Within r2SCAN+rVV10, tetragonal K2ZnSnSe4 (I-4, no. 82) is found to have an enthalpy of formation of -1.0 eV/atom.

Within DFT-r2SCAN, rhombohedral Ba2CuPdF2 (R3m, no. 160) is found to have a D_calc of 5.90 g/cc, an energy relative to competing phases of 104 meV/atom, a cohesion energy of 4.49 eV/atom and a D(E_F) of 0.18 per eV per atom.

Within PBEsol, Reuss's bound at 300 K, Li3PrBi2 (P-3m1) is found to have a Reuss-averaged bulk modulus at 300 K (PBEsol) of 37.5 GPa.

hexagonal GeSi (P6_3mc, no. 186) was studied in DFT-r2SCAN, where its mean atomic volume equals 21 Å³ per atom.

hexagonal RbAuH2 (P6_3/mmc, no. 194) was studied in DFT-HSE06, where its calculated direct band gap equals 4.14 eV.

tetragonal Rb2K7(BH4)2 (I-4m2, no. 119) was studied in DFT-PBEsol, where its total magnetic moment per atom equals 0.0 μ_B/atom.

trigonal KCeIO6 (P312, no. 149) was studied in DFT-r2SCAN, where its D_calc equals 4.22 g/cc, its energy relative to competing phases equals 114 meV/atom and its cohesion energy equals 4.25 eV/atom.

Within DFT-r2SCAN, hexagonal ScPt2Al (P6_3/mmc, no. 194) is found to have an enthalpy of formation of -1.2 eV/atom.

CsKAsP2 (Fmmm) was studied in DFT-HSE06, where its calculated bandgap equals 0.9 eV.

tetragonal La2Cu2In (P4/mbm, no. 127) was studied in DFT-r2SCAN, where its total magnetic moment per atom equals 0.0 μ_B/atom.

Within DFT-r2SCAN, LuCuSb2 (P4/nmm) is found to have a mean atomic volume of 22 Å³ per atom.

Li2GeI4 (Imma) was studied in DFT-r2SCAN, where its mean atomic volume equals 33 Å³ per atom.